DFT results

revTPSS predicts that CsNiP3O9 (#146) has a max. atomic spin moment ms of 1.700 μB.